* two Sc atoms substituting for Al, paired, at the 180° domain wall on (10$\bar{1}$0) in wurtzite AlN, the zigzag inversion boundary IDB*, charge 0, defect at (0.333, 0.667, 0) and (-0.333, 0.333, -0.5) of the non-polar parent's cell, one defect per 93 Å² of wall, wall moving held flat: r2SCAN+rVV10 (remark: not checked against measurements) highest overall climb for the wall to pass the defect (easier direction) 3.263 eV, highest overall climb for the wall to pass the defect (harder direction) 3.303 eV, barrier for the same area of wall without the defect 3.109 eV
* Al on the Hf sublattice paired with a missing O atom at the 180° ferroelectric domain wall on (010) in polar orthorhombic (Pca2₁) HfO$_{2}$, with the tetragonal pattern kept and the polar layers in register, charge +1, defect at (0, 0, 0) and (0.25, -0.25, 0.25) of the non-polar parent's cell, 3-fold O site, one defect per 53 Å² of wall, wall moving with oxygen staying in its cation tetrahedron: HSE06 on r2SCAN+rVV10 geometries (remark: not checked against measurements; the defect partly reverses its neighbours; the wall slides freely from some places; only estimated from the clean wall's barrier; uncorrected for its images' field, which can attract the wall) highest overall climb for the wall to pass the defect (easier direction) 0.653 eV, highest overall climb for the wall to pass the defect (harder direction) 1.260 eV
* vacancy of O at the head-to-tail 90° domain wall on (011) in polar orthorhombic (Pca21) HfO2, a twin that exchanges b and c, by the operation (a,c,b), charge 0, defect at (0.25, 0.75, 0.75) of the non-polar parent's cell, 3-fold O site, one defect per 74 Å² of wall, wall moving with oxygen staying in its cation tetrahedron: r2SCAN+rVV10 (remark: not checked against measurements; the wall slides freely from some places) highest overall climb for the wall to pass the defect (easier direction) 0.340 eV, highest overall climb for the wall to pass the defect (harder direction) 0.341 eV
* Si substituting for Zr at the 180° domain wall on (100) in ferroelectric orthorhombic (Pca2_1) ZrO$_{2}$, with the tetragonal pattern kept and the polar layers in register, charge 0, defect at (0, 0, 0) of the non-polar parent's cell, one defect per 51 Å² of wall, wall moving with oxygen staying in its cation tetrahedron: LDA on r2SCAN+rVV10 geometries (remark: not checked against measurements; the defect partly reverses its neighbours; the wall slides freely from some places; the fixed cell favours places midway through a step; depends on the cell's width; a well on the path isn't counted; only estimated from the clean wall's barrier) highest overall climb for the wall to pass the defect (easier direction) 0.684 eV, highest overall climb for the wall to pass the defect (harder direction) 1.177 eV
* Y in place of Hf at the 180° domain wall on (010) in polar orthorhombic (Pca21) HfO2, with the tetragonal pattern kept and the polar layers in register, charge -1, defect at (0, 0, 0) of the non-polar parent's cell, one defect per 53 Å² of wall, wall moving with oxygen staying in its cation tetrahedron: LDA on r2SCAN+rVV10 geometries (remark: not checked against measurements; a well on the path isn't counted; uncorrected for its images' field, which can attract the wall) highest overall climb for the wall to pass the defect (easier direction) 0.398 eV, highest overall climb for the wall to pass the defect (harder direction) 0.430 eV
* Y in place of Zr paired with a vacancy of O at the 180° domain wall on (100) in polar orthorhombic (Pca21) ZrO2, with the tetragonal pattern reversed and the polar layers in register, charge +1, defect at (0, 0, 0) and (0.25, -0.25, -0.25) of the non-polar parent's cell, 3-fold O site, one defect per 51 Å² of wall, wall moving with oxygen crossing the cation plane: PBEsol on r2SCAN+rVV10 geometries (remark: not checked against measurements; the wall slides freely from some places; a well on the path isn't counted; uncorrected for its images' field, which can attract the wall) highest overall climb for the wall to pass the defect (easier direction) 0.975 eV, highest overall climb for the wall to pass the defect (harder direction) 1.114 eV
* Y in place of Al paired with O in place of N at the 180° domain wall on (10-10) in wurtzite AlN, the zigzag inversion boundary IDB*, charge +1, defect at (0.333, 0.667, 0) and (-0.333, 0.333, 0) of the non-polar parent's cell, one defect per 93 Å² of wall, wall moving held flat: r2SCAN on r2SCAN+rVV10 geometries (remark: not checked against measurements; uncorrected for its images' field, which can attract the wall) highest overall climb for the wall to pass the defect (easier direction) 3.302 eV, highest overall climb for the wall to pass the defect (harder direction) 3.392 eV
* Y substituting for Hf at the 180° domain wall on (010) in ferroelectric orthorhombic (Pca2_1) Hf$_{0.5}$Zr$_{0.5}$O$_{2}$, with the tetragonal pattern kept and the polar layers in register, cations ordered in planes that alternate along c, charge -1, defect at (0, 0, 0) of the non-polar parent's cell, one defect per 53 Å² of wall, wall moving with oxygen staying in its cation tetrahedron: r2SCAN+rVV10 (remark: not checked against measurements; uncorrected for its images' field, which can attract the wall) highest overall climb for the wall to pass the defect (easier direction) 0.314 eV, highest overall climb for the wall to pass the defect (harder direction) 0.425 eV